DFT results

CaZrTa₂O₈ in C2, neutral V_Ta (site 2 of 2), 24-atom cell, from the pure elements by PBE (remark: doubtful: it includes the strain energy of another functional's geometry) => defect formation energy 16.11 eV